First-principles data

Formula	Case	Functional	Remark	Position of the 0/-1 charge transition level relative to the valence-band maximum of 4H-SiC [eV]	E_C − E(0/-1) for 4H-SiC [eV]	0/-1 trap level above the valence band edge of amorphous SiO2 [eV]	Depth of the (0/-1) defect level below the conduction band edge of amorphous SiO2 [eV]
a C vacancy near the interface of SiO2 on the polar faces of 4H-SiC (model 3)	3.2 Å into the 4H-SiC from interface 2, the C face, (000-1), of 4H-SiC against SiO2, at a site bonded to 4 Si	HSE	one site in one model; a metastable level; includes a wider rearrangement of the stack; the carrier is trapped on other atoms nearby; involves a charge that breaks a bond of the interface's own; this method missed its lab check	2.96	0.17	5.64	1.83